peroxyacetic acid/HF oxidation of the Si-H bond in the SiGe cluster model SiH(GeH<sub>3</sub>)<sub>2</sub>-H, in water, 3 further explicit waters, etchant at 1 mol/L, its parts already together, one-step oxidation | PBE0-D3(BJ)/SMD//B3LYP-D4 (remark: this method missed its lab check) | Gibbs free energy of association of the separated reactants into the reactant complex at 25 °C: 22.5 kJ/mol | free energy barrier from the separated reactants at 25 °C for forming Si–O and H–O bonds and breaking Si–H and O–O bonds with transfer of 4 H: 118.3 kJ/mol | Gibbs free energy of the product complex relative to the separated reactants at 25 °C: -393.5 kJ/mol
wet-etch step in which HF<sub>2</sub>⁻(aq) cleaves the Si-Si bond of SiH<sub>3</sub>-SiH<sub>3</sub> (cluster model of Si), 6 further explicit waters, etchant at 1 mol/L, direct path with no adduct | ωB97M-V/C-PCM//B3LYP-D4 (remark: this method missed its lab check) | Gibbs free energy of association of the separated reactants into the reactant complex at 25 °C: 35.7 kJ/mol | ΔG‡ relative to separated reactants (Si-F forming, Si-Si breaking, 2 H transfers, 25 °C): 106.6 kJ/mol | Gibbs free energy of the product complex relative to the separated reactants at 25 °C: -71.8 kJ/mol
aqueous cleavage of the Si-O bond of SiF-O at a corner of the prism Si6O9, on the edge between its two triangles, whose other corners bear H (a cluster model of SiO2) by water, 3 further explicit waters, in pure water, associative path | PBE0-D3(BJ)/SMD//B3LYP-D4 (remark: this method missed its lab check) | Gibbs free energy of association of the separated reactants into the reactant complex at 25 °C: 20.5 kJ/mol | relative Gibbs energy of TS1 (Si-O formation, 25 °C, separated reactants taken as zero): 41.9 kJ/mol | ΔG of the first intermediate (adduct) vs. separated reactants at 25 °C: 32.6 kJ/mol | G<sub>rel</sub> of the 2nd TS (H transfer, 25 °C, reference: reactants at infinite separation): 47.0 kJ/mol | ΔG of the second intermediate vs. separated reactants (adduct, 25 °C): 37.8 kJ/mol | free energy at 25 °C of the third activated complex (2 hydrogen transfers) with the separated reactants taken as zero: 60.2 kJ/mol
Si–Si scission by aqueous NH<sub>4</sub>⁺/HF<sub>2</sub>⁻ in SiH<sub>2</sub>F-SiH<sub>3</sub> (Si cluster model), 3 further explicit waters, etchant at 1 mol/L, its parts already together, associative path | ωB97M-V/C-PCM//B3LYP-D4 (remark: this method missed its lab check) | Gibbs free energy of association of the separated reactants into the reactant complex at 25 °C: 21.4 kJ/mol | free energy of activation from the separated reactants to the first transition state at 25 °C (Si–F bond formation with 2 hydrogen transfers): 38.3 kJ/mol | ΔG of the first intermediate (adduct) vs. separated reactants at 25 °C: 16.5 kJ/mol | free energy of the second transition state (Si–Si bond breaking) with respect to the isolated reactants at 25 °C: 76.3 kJ/mol | relative free energy of the bond-cleaved second intermediate bearing a new group on its center (25 °C, sum of isolated reactants set to zero): 68.8 kJ/mol | Gibbs free energy of the third transition state (Si–O bond formation with 3 H transfers) relative to the separated reactants at 25 °C: 66.9 kJ/mol
wet-etch step in which HCl in water breaks the Ga-O bond of the Ga<sub>2</sub>O<sub>3</sub> cluster model GaF<sub>2</sub>(H<sub>2</sub>O)-OGa(OH)<sub>2</sub>(H<sub>2</sub>O), 3 further explicit waters, etchant at 1 mol/L, its parts already together, a path on which the metal first binds the new group | ωB97M-V/SMD//B3LYP-D4 (remark: this method missed its lab check; includes the metal's uptake of water; the metal may hold too few waters; forms with a further bridge, which can be much lower, were left out) | Gibbs free energy of association of the separated reactants into the reactant complex at 25 °C: -59.4 kJ/mol | relative Gibbs energy of TS1 (Ga-Cl formation, 25 °C, separated reactants taken as zero): -23.3 kJ/mol | free energy at 25 °C of the intermediate with the bond unbroken and a new non-aqua ligand on the metal centre, relative to the isolated reactants: -64.5 kJ/mol | free energy of the second transition state (Ga–O bond breaking) relative to the isolated reactants at 25 °C: -30.7 kJ/mol
acidic Si–O hydrolysis (cluster: Si(OH)<sub>2</sub>F-OSi(OH)<sub>3</sub>, model for: SiO<sub>2</sub>, etchant: aq. H<sub>3</sub>O⁺), 6 further explicit waters, etchant at 1 mol/L, associative path | ωB97M-V/C-PCM//B3LYP-D4 (remark: this method missed its lab check; probably too high, as the hydronium must stay beside the bond) | Gibbs free energy of association of the separated reactants into the reactant complex at 25 °C: 13.1 kJ/mol | first transition-state free energy with respect to infinitely separated reactants (silicon–oxygen bond formation and hydrogen transfer, 25 °C): 72.0 kJ/mol | ΔG of the first intermediate (adduct) vs. separated reactants at 25 °C: 53.3 kJ/mol | G<sub>rel</sub> of the 2nd TS (H transfer, 25 °C, reference: reactants at infinite separation): 63.2 kJ/mol | ΔG of the second intermediate vs. separated reactants (adduct, 25 °C): 60.2 kJ/mol | ΔG‡ for Si-O bond cleavage via TS3 measured from the separated reactants at 25 °C: 60.0 kJ/mol
the aqueous cleavage of the Si-O bond of SiF-O at a corner of the prism Si6O9, on the edge between its two triangles, whose other corners bear H (a cluster model of SiO2) by HF, 3 further explicit waters, etchant at 1 mol/L, associative path | LC-ωPBE-D3(BJ)/SMD//B3LYP-D4 (remark: this method missed its lab check) | Gibbs free energy of association of the separated reactants into the reactant complex at 25 °C: 26.7 kJ/mol | first transition-state free energy with respect to infinitely separated reactants (silicon–fluorine bond formation and hydrogen transfer, 25 °C): 47.7 kJ/mol | ΔG of the first intermediate (adduct) vs. separated reactants at 25 °C: 29.9 kJ/mol | ΔG<sub>TS2</sub> relative to the free reactants (Si-O bond forming, T = 25 °C): 51.0 kJ/mol | ΔG of the second intermediate vs. separated reactants (adduct, 25 °C): 49.4 kJ/mol | ΔG(separated reactants → adduct IM3) at 25 °C: 42.0 kJ/mol
the aqueous cleavage of the Si-N bond of Si(OH)2F-NHSiH3 (a cluster model of silicon nitride) by two HF, 3 further explicit waters, etchant at 1 mol/L, its parts already together, associative path | LC-ωPBE-D3(BJ)/SMD//B3LYP-D4 (remark: this method missed its lab check) | Gibbs free energy of association of the separated reactants into the reactant complex at 25 °C: 20.6 kJ/mol | relative Gibbs energy of TS1 (Si-F formation, 25 °C, separated reactants taken as zero): 45.1 kJ/mol | ΔG of the adduct intermediate with respect to the separate reactants at 25 °C: -10.5 kJ/mol | free energy of the second transition state (Si–N bond breaking) relative to the isolated reactants at 25 °C: 2.8 kJ/mol | Gibbs free energy of the product complex relative to the separated reactants at 25 °C: -55.2 kJ/mol
Si–Si bond breaking in SiH<sub>3</sub>–SiH<sub>3</sub> by the F⁻ ion in aqueous medium, a molecular cluster model of silicon, 4 further explicit waters, etchant at 1 mol/L, associative path | ωB97M-V/C-PCM//B3LYP-D4 (remark: this method missed its lab check) | Gibbs free energy of association of the separated reactants into the reactant complex at 25 °C: 33.5 kJ/mol | relative Gibbs energy of TS1 (Si-F formation, 25 °C, separated reactants taken as zero): 59.9 kJ/mol | ΔG of the first intermediate (adduct) vs. separated reactants at 25 °C: 49.2 kJ/mol | relative free energy of the bond-cleaved second intermediate bearing a new group on its center (25 °C, sum of isolated reactants set to zero): 71.6 kJ/mol | relative Gibbs energy of IM3 at 25 °C (bond broken, new group bound to the center, separated reactants = 0): 68.4 kJ/mol | free energy of the H-transfer transition state TS4 relative to the isolated reactants at 25 °C: 67.8 kJ/mol
wet-etch step in which H<sub>3</sub>PO<sub>4</sub> in water breaks the Ga-Sb bond of the GaSb cluster model GaCl<sub>2</sub>(H<sub>2</sub>O)-SbH<sub>2</sub>, 3 further explicit waters, etchant at 1 mol/L, a path on which the metal first binds the new group | LC-ωPBE-D3(BJ)/SMD//B3LYP-D4 (remark: this method missed its lab check; includes the metal's uptake of water; the metal may hold too few waters) | Gibbs free energy of association of the separated reactants into the reactant complex at 25 °C: 4.7 kJ/mol | Gibbs energy of the first transition state relative to the separated reactants (Ga-O forms, Ga-O breaks and 2 H transfers, 25 °C): 30.7 kJ/mol | relative Gibbs energy of intermediate 1 (bond intact, new group other than H2O on the metal center, 25 °C, separated reactants = 0): -20.5 kJ/mol | free energy of the second transition state (2 hydrogen transfers) with respect to the isolated reactants at 25 °C: 51.1 kJ/mol | G(INT2) − G(separated reactants) at 25 °C (bond intact, new non-aqua ligand on the metal): 6.0 kJ/mol | Gibbs energy of the third transition state relative to the separated reactants (Ga-O forms and Ga-Sb breaks, 25 °C): 33.7 kJ/mol
the aqueous cleavage of the Si-N bond of Si(NHSiH3)2(OH)-NHSiH3 (a cluster model of silicon nitride) by H3PO4 with H3O⁺, 3 further explicit waters, etchant at 1 mol/L, its parts already together, associative path | ωB97M-V/C-PCM//B3LYP-D4 (remark: this method missed its lab check) | Gibbs free energy of association of the separated reactants into the reactant complex at 25 °C: 28.2 kJ/mol | relative Gibbs energy of TS1 (Si-O formation, 25 °C, separated reactants taken as zero): 59.6 kJ/mol | ΔG of the first intermediate (adduct) vs. separated reactants at 25 °C: 29.6 kJ/mol | ΔG of the second intermediate vs. separated reactants (adduct, 25 °C): 1.3 kJ/mol | G<sub>rel</sub> of the 2nd TS (H transfer, 25 °C, reference: reactants at infinite separation): 13.1 kJ/mol | ΔG(separated reactants → adduct IM3) at 25 °C: 4.5 kJ/mol
the aqueous cleavage of the Si-O bond of Si(OH)2-O in the ring Si(OH)2O(SiH2O)4 (a cluster model of SiO2) by OH⁻ with N(CH3)4⁺, 3 further explicit waters, etchant at 1 mol/L, its parts already together, associative path | PBE0-D3(BJ)/SMD//B3LYP-D4 (remark: this method missed its lab check) | Gibbs free energy of association of the separated reactants into the reactant complex at 25 °C: -36.3 kJ/mol | first transition-state free energy with respect to infinitely separated reactants (silicon–oxygen bond formation and hydrogen transfer, 25 °C): 34.5 kJ/mol | ΔG of the adduct intermediate with respect to the separate reactants at 25 °C: -5.7 kJ/mol | free energy of the second transition state (Si–O bond breaking) relative to the isolated reactants at 25 °C: 18.6 kJ/mol | Gibbs free energy of the product complex relative to the separated reactants at 25 °C: -36.0 kJ/mol
wet-etch step in which HF in water breaks the Si-O bond of the SiO<sub>2</sub> cluster model Si(OH)<sub>3</sub>-OSi(OH)<sub>3</sub>, 3 further explicit waters, etchant at 1 mol/L, associative path | LC-ωPBE-D3(BJ)/SMD//B3LYP-D4 (remark: this method missed its lab check) | Gibbs free energy of association of the separated reactants into the reactant complex at 25 °C: 12.5 kJ/mol
the aqueous cleavage of the Si-N bond of Si(OH)3-NHSiH3 (a cluster model of silicon nitride) by water, 1 further explicit water, in pure water, associative path | ωB97M-V/C-PCM//B3LYP-D4 (remark: this method missed its lab check) | Gibbs free energy of association of the separated reactants into the reactant complex at 25 °C: 13.6 kJ/mol | free energy of activation from the separated reactants to the first transition state at 25 °C (Si–O bond formation with 2 hydrogen transfers): 102.5 kJ/mol | ΔG of the adduct intermediate with respect to the separate reactants at 25 °C: 23.8 kJ/mol | Gibbs free energy of the product complex relative to the separated reactants at 25 °C: -14.9 kJ/mol
the aqueous oxidation of the Ge-Si bond of GeH2(OH)-SiH3 (a cluster model of SiGe) by H2O2 with NH3, 3 further explicit waters, etchant at 1 mol/L, its parts already together, multistep oxidation | LC-ωPBE-D3(BJ)/SMD//B3LYP-D4 (remark: this method missed its lab check) | Gibbs free energy of association of the separated reactants into the reactant complex at 25 °C: 23.6 kJ/mol | relative Gibbs energy of TS1 (Si-O formation, 25 °C, separated reactants taken as zero): 56.1 kJ/mol | Gibbs free energy of the intermediate (bond intact) relative to the separated reactants at 25 °C: 47.4 kJ/mol | Gibbs energy of the second transition state relative to the separated reactants (Ge-O forms, Ge-Si breaks, O-O breaks and 2 H transfers, 25 °C): 100.9 kJ/mol | Gibbs free energy of the product complex relative to the separated reactants at 25 °C: -417.7 kJ/mol
breaking of the In-P bond in a cluster model of InP, In(OH)<sub>2</sub>(H<sub>2</sub>O)-PH<sub>2</sub>, on reaction with OH⁻ in the aqueous phase, 1 further explicit water, etchant at 1 mol/L, hydrolysis | ωB97M-V/C-PCM//B3LYP-D4 (remark: this method missed its lab check; includes the metal's uptake of water; the metal may hold too few waters; with so few waters the separated reactants lie too high, so the etchant seems too reactive) | Gibbs free energy of association of the separated reactants into the reactant complex at 25 °C: -84.9 kJ/mol | ΔG<sub>TS1</sub> vs. separate reactants (In-P breaking, 25 °C): 27.2 kJ/mol | relative Gibbs energy of the intermediate with respect to the separated reactants, with the bond broken and no new group other than water on the metal, at 25 °C: 17.7 kJ/mol | G<sub>rel</sub> of the 2nd TS (H transfer, 25 °C, reference: reactants at infinite separation): 20.2 kJ/mol | Gibbs free energy of the product complex relative to the separated reactants at 25 °C: -50.9 kJ/mol
aqueous reaction of H<sub>3</sub>PO<sub>4</sub> with SiF<sub>3</sub>–N(SiH<sub>3</sub>)<sub>2</sub> (a molecular model of silicon nitride) to cleave the Si–N linkage, no further explicit waters, etchant at 1 mol/L, associative path | PBE0-D3(BJ)/SMD//B3LYP-D4 (remark: this method missed its lab check) | Gibbs free energy of association of the separated reactants into the reactant complex at 25 °C: 30.0 kJ/mol | relative Gibbs energy of TS1 (Si-O formation, 25 °C, separated reactants taken as zero): 35.6 kJ/mol | ΔG of the first intermediate (adduct) vs. separated reactants at 25 °C: 27.1 kJ/mol | G<sub>rel</sub> of the 2nd TS (H transfer, 25 °C, reference: reactants at infinite separation): 37.7 kJ/mol | ΔG of the second intermediate vs. separated reactants (adduct, 25 °C): 15.8 kJ/mol | ΔG‡ for Si-N bond cleavage via TS3 measured from the separated reactants at 25 °C: 28.6 kJ/mol
the aqueous cleavage of the Si-O bond of Si(CH2Cl)(CH3)2-OSiH3 (a cluster model of a silylated oxide or low-k film) by water (helped by H3PO4), 3 further explicit waters, etchant at 1 mol/L, direct path with no adduct | LC-ωPBE-D3(BJ)/SMD//B3LYP-D4 (remark: this method missed its lab check) | Gibbs free energy of association of the separated reactants into the reactant complex at 25 °C: 19.7 kJ/mol | Gibbs energy of activation Δ‡G at 25 °C referenced to the separated reactants (Si–O bond making and breaking, 4 hydrogen transfers): 102.8 kJ/mol | Gibbs free energy of the product complex relative to the separated reactants at 25 °C: 34.3 kJ/mol
combined attack of HF and H<sub>3</sub>O⁺ on a Si(OH)<sub>3</sub>-OSi(OH)<sub>2</sub>F cluster representing SiO<sub>2</sub> with Si–O bond rupture in aqueous medium, 3 further explicit waters, etchant at 1 mol/L, its parts already together, associative path | LC-ωPBE-D3(BJ)/SMD//B3LYP-D4 (remark: this method missed its lab check) | Gibbs free energy of association of the separated reactants into the reactant complex at 25 °C: 31.4 kJ/mol | free energy of activation from the separated reactants to the first transition state at 25 °C (Si–F bond formation with 2 hydrogen transfers): 65.4 kJ/mol | ΔG of the first intermediate (adduct) vs. separated reactants at 25 °C: 32.9 kJ/mol | ΔG of the second intermediate vs. separated reactants (adduct, 25 °C): 50.8 kJ/mol | Gibbs free energy of the product complex relative to the separated reactants at 25 °C: 26.2 kJ/mol
acidic Ge–Si hydrolysis (cluster: GeH(SiH<sub>3</sub>)(OH)-SiH<sub>3</sub>, model for: SiGe, etchant: aq. H<sub>3</sub>O⁺), 3 further explicit waters, etchant at 1 mol/L, direct path with no adduct | r²SCAN-D4/SMD//B3LYP-D4 (remark: this method missed its lab check; probably too high, as the hydronium must stay beside the bond) | Gibbs free energy of association of the separated reactants into the reactant complex at 25 °C: 20.2 kJ/mol | Gibbs free energy of the product complex relative to the separated reactants at 25 °C: 10.2 kJ/mol
the aqueous cleavage of the Si-N bond of Si(NH2)3-NHBH2 (a cluster model of SiBN) by water (helped by H3PO4), 3 further explicit waters, etchant at 1 mol/L, associative path | ωB97M-V/SMD//B3LYP-D4 (remark: this method missed its lab check) | Gibbs free energy of association of the separated reactants into the reactant complex at 25 °C: -8.7 kJ/mol | relative Gibbs energy of TS1 (Si-O formation, 25 °C, separated reactants taken as zero): 8.0 kJ/mol | ΔG of the first intermediate (adduct) vs. separated reactants at 25 °C: -16.9 kJ/mol | free energy of the second transition state (2 hydrogen transfers) with respect to the isolated reactants at 25 °C: -11.3 kJ/mol | ΔG of the second intermediate vs. separated reactants (adduct, 25 °C): -64.0 kJ/mol | ΔG(separated reactants → adduct IM3) at 25 °C: -46.7 kJ/mol
wet-etch reaction in which liquid water breaks the Si-Si bond of silicon modeled as a Si(OH)<sub>3</sub>-SiF<sub>3</sub> cluster, 3 further explicit waters, in pure water, associative path | ωB97M-V/SMD//B3LYP-D4 (remark: this method missed its lab check) | Gibbs free energy of association of the separated reactants into the reactant complex at 25 °C: 4.5 kJ/mol | relative Gibbs energy of TS1 (Si-O formation, 25 °C, separated reactants taken as zero): 28.3 kJ/mol | ΔG of the first intermediate (adduct) vs. separated reactants at 25 °C: 24.8 kJ/mol | TS2 free energy referenced to the infinitely separated reactants (Si–Si bond rupture and H transfer, 25 °C): 50.6 kJ/mol | relative free energy of the bond-cleaved second intermediate bearing a new group on its center (25 °C, sum of isolated reactants set to zero): 10.2 kJ/mol | free energy of the H-transfer transition state TS3 relative to the isolated reactants at 25 °C: 11.2 kJ/mol
aqueous oxidation of the Si-H bond of SiH(NH2)2-H (a cluster model of hydrogen-rich nitride or polysilazane) by peracetic acid, 3 further explicit waters, etchant at 1 mol/L, multistep oxidation | r²SCAN-D4/SMD//B3LYP-D4 (remark: this method missed its lab check) | Gibbs free energy of association of the separated reactants into the reactant complex at 25 °C: 19.5 kJ/mol | ΔG of the adduct intermediate with respect to the separate reactants at 25 °C: -30.5 kJ/mol | relative Gibbs energy of TS2 at 25 °C (forming H–O, breaking Si–H and O–O, separated reactants = 0): -16.8 kJ/mol | Gibbs free energy of the product complex relative to the separated reactants at 25 °C: -507.7 kJ/mol
the aqueous oxidation of the Si-C bond of Si(OH)F2-CH2SiH3 (a cluster model of SiC or SiCO) by H2O2 with F⁻, 3 further explicit waters, etchant at 1 mol/L, its parts already together, multistep oxidation | ωB97M-V/C-PCM//B3LYP-D4 (remark: this method missed its lab check) | Gibbs free energy of association of the separated reactants into the reactant complex at 25 °C: 7.5 kJ/mol | relative Gibbs energy of TS1 (Si-F formation, 25 °C, separated reactants taken as zero): 25.4 kJ/mol | ΔG of the first intermediate (adduct) vs. separated reactants at 25 °C: -6.8 kJ/mol | TS2 free energy at 25 °C referenced to infinitely separated reactants (Si-O bond forming, 3 H transfers): 69.8 kJ/mol | ΔG of the second intermediate vs. separated reactants (adduct, 25 °C): 30.4 kJ/mol | Gibbs free energy of the product complex relative to the separated reactants at 25 °C: -325.8 kJ/mol
splitting of Ge(OH)<sub>3</sub>-SiH<sub>3</sub> (model cluster for SiGe) at its Ge–Si bond by the OH⁻ anion together with the N(CH<sub>3</sub>)<sub>4</sub>⁺ cation in aqueous medium, 3 further explicit waters, etchant at 1 mol/L, its parts already together, associative path | ωB97M-V/C-PCM//B3LYP-D4 (remark: this method missed its lab check) | Gibbs free energy of association of the separated reactants into the reactant complex at 25 °C: -16.7 kJ/mol | relative Gibbs energy of TS1 (Ge-O formation, 25 °C, separated reactants taken as zero): 6.6 kJ/mol | ΔG of the first intermediate (adduct) vs. separated reactants at 25 °C: -8.7 kJ/mol | free energy of the second transition state (Ge–Si bond breaking) relative to the isolated reactants at 25 °C: 57.4 kJ/mol | relative free energy of the bond-cleaved second intermediate bearing a new group on its center (25 °C, sum of isolated reactants set to zero): 55.7 kJ/mol | free energy of the H-transfer transition state TS3 relative to the isolated reactants at 25 °C: 64.2 kJ/mol
the aqueous cleavage of the Si-Si bond of SiH(OH)-SiH2 in the ring SiH(OH)(SiH2)5 (a cluster model of amorphous silicon) by HF, 3 further explicit waters, etchant at 1 mol/L, associative path | LC-ωPBE-D3(BJ)/SMD//B3LYP-D4 (remark: this method missed its lab check) | Gibbs free energy of association of the separated reactants into the reactant complex at 25 °C: 16.0 kJ/mol | free energy of activation from the separated reactants to the first transition state at 25 °C (Si–F bond formation with 2 hydrogen transfers): 55.5 kJ/mol | ΔG of the first intermediate (adduct) vs. separated reactants at 25 °C: 57.7 kJ/mol | free energy of the second transition state (Si–Si bond breaking) with respect to the isolated reactants at 25 °C: 98.7 kJ/mol | relative free energy of the bond-cleaved second intermediate bearing a new group on its center (25 °C, sum of isolated reactants set to zero): 78.8 kJ/mol | free energy at 25 °C of the third activated complex (2 hydrogen transfers) with the separated reactants taken as zero: 76.5 kJ/mol
oxidation by aqueous H<sub>2</sub>O<sub>2</sub> of the Ge–H bond in SiGe modeled as a Ge(GeH<sub>3</sub>)(SiH<sub>3</sub>)<sub>2</sub>–H cluster, 3 further explicit waters, etchant at 1 mol/L, one-step oxidation | ωB97M-V/C-PCM//B3LYP-D4 (remark: this method missed its lab check) | Gibbs free energy of association of the separated reactants into the reactant complex at 25 °C: 40.5 kJ/mol | Gibbs free energy of the product complex relative to the separated reactants at 25 °C: -321.3 kJ/mol
breaking of the Ta-O bond in a cluster model of Ta<sub>2</sub>O<sub>5</sub>, TaO(OH)<sub>2</sub>-OTaO(OH)<sub>2</sub>, on reaction with OH⁻ in the aqueous phase, 4 further explicit waters, etchant at 1 mol/L, hydrolysis | ωB97M-V/SMD//B3LYP-D4 (remark: this method missed its lab check; includes the metal's uptake of water; the metal may hold too few waters; forms with a further bridge, which can be much lower, were left out) | Gibbs free energy of association of the separated reactants into the reactant complex at 25 °C: -151.1 kJ/mol | ΔG(separated reactants → TS) at 25 °C for Ta–O rupture: -94.4 kJ/mol | Gibbs free energy of the product complex relative to the separated reactants at 25 °C: -118.3 kJ/mol
Ti-O bond breaking by F⁻(aq) in TiO<sub>2</sub> modeled as a Ti(OH)<sub>3</sub>-OTi(OH)<sub>3</sub> cluster, 6 further explicit waters, etchant at 1 mol/L, a path on which the metal first binds the new group | ωB97M-V/C-PCM//B3LYP-D4 (remark: this method missed its lab check; includes the metal's uptake of water; the metal may hold too few waters; forms with a further bridge, which can be much lower, were left out) | Gibbs free energy of association of the separated reactants into the reactant complex at 25 °C: -5.7 kJ/mol | relative Gibbs energy of TS1 (Ti-F formation, 25 °C, separated reactants taken as zero): -7.3 kJ/mol | free energy at 25 °C of the intermediate with the bond unbroken and a new non-aqua ligand on the metal centre, relative to the isolated reactants: -36.1 kJ/mol | free energy of the second transition state (Ti–O bond breaking) relative to the isolated reactants at 25 °C: 1.4 kJ/mol | Gibbs free energy of the product complex relative to the separated reactants at 25 °C: -6.6 kJ/mol
attack of water on silicon (modeled by the Si(SiH<sub>3</sub>)<sub>2</sub>(OH)-H cluster), aided by NH<sub>3</sub>(aq), with rupture of the Si–H bond, 3 further explicit waters, etchant at 1 mol/L, associative path | LC-ωPBE-D3(BJ)/SMD//B3LYP-D4 (remark: this method missed its lab check) | Gibbs free energy of association of the separated reactants into the reactant complex at 25 °C: 16.1 kJ/mol | first transition-state free energy with respect to infinitely separated reactants (silicon–oxygen bond formation and hydrogen transfer, 25 °C): 43.7 kJ/mol | ΔG of the first intermediate (adduct) vs. separated reactants at 25 °C: 40.6 kJ/mol | relative free energy of the bond-cleaved second intermediate bearing a new group on its center (25 °C, sum of isolated reactants set to zero): 63.3 kJ/mol | Gibbs free energy of the product complex relative to the separated reactants at 25 °C: -47.9 kJ/mol
aqueous cleavage of the Si-B bond of SiF3-BH3⁻ (a cluster model of boron-doped silicon) by HF, 3 further explicit waters, etchant at 1 mol/L, associative path | DLPNO-CCSD(T)/CBS//B3LYP-D4 plus ωB97M-V/SMD solvation (remark: this method missed its lab check) | Gibbs free energy of association of the separated reactants into the reactant complex at 25 °C: 33.7 kJ/mol | ΔG of the first intermediate (adduct) vs. separated reactants at 25 °C: 87.3 kJ/mol | G<sub>rel</sub> of the 2nd TS (H transfer, 25 °C, reference: reactants at infinite separation): 123.6 kJ/mol | ΔG of the second intermediate vs. separated reactants (adduct, 25 °C): -14.5 kJ/mol | ΔG‡ for Si-B bond cleavage via TS3 measured from the separated reactants at 25 °C: 11.0 kJ/mol | Gibbs free energy of the product complex relative to the separated reactants at 25 °C: -49.1 kJ/mol
aqueous-phase Si–N bond cleavage of Si(OSiH<sub>3</sub>)<sub>2</sub>(NH<sub>2</sub>)–NHSiH<sub>3</sub> (silicon oxynitride cluster) by F⁻ in the presence of NH<sub>4</sub>⁺, 3 further explicit waters, etchant at 1 mol/L, its parts already together, associative path | r²SCAN-D4/SMD//B3LYP-D4 (remark: this method missed its lab check) | Gibbs free energy of association of the separated reactants into the reactant complex at 25 °C: 23.5 kJ/mol | relative Gibbs energy of TS1 (Si-F formation, 25 °C, separated reactants taken as zero): 35.1 kJ/mol | ΔG of the first intermediate (adduct) vs. separated reactants at 25 °C: 18.0 kJ/mol | G<sub>rel</sub> of the 2nd TS (H transfer, 25 °C, reference: reactants at infinite separation): 15.0 kJ/mol | ΔG of the second intermediate vs. separated reactants (adduct, 25 °C): 2.9 kJ/mol | ΔG(isolated reactants → TS3) at 25 °C with the Si-O bond forming in TS3: 38.9 kJ/mol